Within r²SCAN, Au2IrLa5 [#55] is found to have a magnitude of CQ(Au) of 367 MHz and a maximum gold nuclear quadrupole resonance (NQR) frequency of 188 MHz.
gold(I,III) chloride (AuCl2) [#2] was studied in r²SCAN+rVV10 shifted to the HSE06 gap, where its direct absorption coefficient at 589 nm equals 36 per μm.